Calculated properties

Formula, System, Functional, Remark, Result
interstitial Si atom in the vicinity of the SiO2/Si3N4 interface, "6.6 Å into amorphous Si3N4 from interface 2, bonded to 4 N at charge +4 and to 1 H + 2 N + 1 Si at charge -2", TASK, one site in one model; the glass itself may hold the carrier; includes a wider rearrangement of the stack; its rebonding leaves an atom further out short of a bond; the defect moves or rebonds away from this site; not converged with the cell's size; the same calculation in HSE06 missed its lab check, transition level above valence band of amorphous Si3N4 (+4/+2) 0.24 eV
N vacancy near the Si3N4/polar-Al0.25Ga0.75N interfaces, "5.5 Å inside a-Si3N4, from interface 1, the metal face (0001) of Al0.25Ga0.75N against Si3N4, at a 3-fold Si-coordinated site", HSE06, one site in one model; a metastable level; the defect moves or rebonds away from this site; this method missed its lab check, transition level above valence band of amorphous Si3N4 (0/-1) 1.38 eV; transition level below conduction band of amorphous Si3N4 (0/-1) 3.06 eV